Simulation summary

Pt2SSe3 (Cm), +1.6% biaxial strain in the (100) plane by GGA-PBE -> calculated VBM–CBM gap 0.00 eV